Simulation summary

Task: estimate the DFT (PBEsol) result for MgLa2Zn (Fm-3m, cubic).
Answer: formation energy -0.15 eV/atom

Task: estimate the BEEF-vdW result for the VMoSi (10-10) surface (P-62m, hexagonal) (23.0 Å thick) (remark: doubtful: it includes the strain energy of another functional's geometry).
Answer: surface energy 2.60 J/m2

Q: What does r2SCAN+SOC give for a neutral missing gold atom (site 1 of 3) in Sr2Au4AgSn3 (P-4m2, tetragonal) (30-site supercell)?
A: The density of states within about 0.4 eV of the Fermi level is 0.383 states/eV per atom.

Task: estimate the DFT (PBEsol) result for neutral antisite iron on the aluminum sublattice in MnFeAl2 (Fm-3m, cubic) (32-atom supercell, referenced to the pure elements).
Answer: formation energy 0.64 eV

Q: What does MACE-MPA-0 (machine-learned potential) give for a neutral missing titanium atom (site 3 of 3) in Ti5In6 (Immm, orthorhombic) (33-atom cell, Ti-rich growth conditions)?
A: The formation energy is 1.44 eV.

Task: estimate the HSE06 hybrid DFT result for Pd6SnTe2 (P31m).
Answer: density of states within about 0.4 eV of the Fermi level 0.367 states/eV per atom

Task: estimate the PET-OMat-S (machine-learned potential) result for the Cu8In (1 0 0) surface (I4/mmm, tetragonal) (3.9 Å thick).
Answer: surface energy 1.59 J/m2

Q: What does r2SCAN meta-GGA give for RuRh2Co (R-3m, rhombohedral)?
A: The net magnetic moment is 0.58 μB/atom.

Q: What does r2SCAN meta-GGA give for ScHfZrZn3 (I4/mmm)?
A: The density is 7.806 g/cm³, the mean distance to the nearest neighbour is 2.857 Å, the lattice constant a is 4.664 Å, the lattice constant c is 19.98 Å, the mean distance from Zr to its 8 nearest neighbours is 2.869 Å and the mean distance from Hf to its 8 nearest neighbours is 2.869 Å.

Q: What does HSE06 hybrid DFT give for SrCa3Se4 (Imma, orthorhombic)?
A: The density is 3.958 g/cm³, the mean distance to the nearest neighbour is 2.974 Å, the lattice constant a is 6.041 Å, the lattice constant b is 6.041 Å, the lattice constant c is 24.09 Å and the mean distance from Sr to its 6 nearest neighbours is 3.046 Å.

Q: What does DFT (PBEsol) give for gold replacing palladium (next to 4 La and 8 Pd) in LaPd6Bi (P4/mmm, tetragonal) (1/24 substitution)?
A: The density of states within about 0.4 eV of the Fermi level is 0.344 states/eV per atom.

Q: What does PBEsol+DMFT give for a neutral missing ruthenium atom in MgRuIrSn (F-43m, cubic) (32-site supercell)?
A: The largest lasting moment of a d shell in the paramagnet is 0.265 μB and the largest instantaneous moment of a d shell is 1.380 μB.

Q: What does r2SCAN meta-GGA give for tin replacing indium in Ag9ZnIn2 (P4/mmm, tetragonal) (1/4 substitution)?
A: The lattice constant a is 4.220 Å, the lattice constant c is 12.00 Å, the mean distance from the doped site to its 12 nearest neighbours is 2.970 Å and the change in volume per atom is 0.472 %.

Task: estimate the r2SCAN meta-GGA result for YNiAl4Ge2 (R-3m).
Answer: volume 18.4 Å³/atom

Q: What does HSE06 hybrid DFT give for the (11-20) surface of Zr2AlN (R-3m) (6.4 Å film)?
A: The calculated band gap is 0.00 eV.

Task: estimate the HSE06 hybrid DFT result for lutetium replacing yttrium (site 1 of 3) in Y7Rh3 (P6_3mc, hexagonal) (1/28 substitution).
Answer: density of states within about 0.4 eV of the Fermi level 0.835 states/eV per atom